Computed values

Formula & Space group & System & Method & Result \\
\hline
Au$_3$Rb$_4$Br & #229 & temperature: 300, carriers: holes, doping: 19 & r²SCAN & effective polar phonon energy 12 meV; longitudinal modulus C$_L$ as entered in AMSET 29 GPa \\
Sn$_5$BaS$_6$ & #31 & temperature: 600, bands: hse06, carriers: holes, doping: 19 & phonons at Γ and the response to a field (r2SCAN+rVV10) & effective polar phonon energy 20 meV \\